First-principles data

GW (G₀W₀@PBEsol) gives magnesium titanium oxide (MgTiO3) (space group R-3, rhombohedral) (on the lattice of MgSnO3) a calculated band-gap energy of 5.46 eV. In experiments on unstrained MgTiO3 (geikielite, R-3), the band gap is 3.7 eV.
DFT (PBEsol) gives the Co-Pd compound Co5Pd3 (space group Pm, monoclinic) (-1% biaxial strain in the (100) plane) a calculated band-gap energy of 0.00 eV.
DFT (PBEsol) predicts that copper chromium oxide (CuCrO2) (space group C2/m, monoclinic) (+0.5% biaxial strain in the (001) plane) has a calculated band-gap energy of 1.19 eV. In experiments on unstrained CuCrO2 (R-3m), the band gap is 3.2 eV.
DFT (PBE) predicts that the Fe-Co compound FeCo (space group Pm-3m, cubic) (on the lattice of FePd) has a calculated band-gap energy of 0.00 eV. Experiment gives unstrained FeCo (phase not stated) a band gap of 0 eV (metallic, no gap).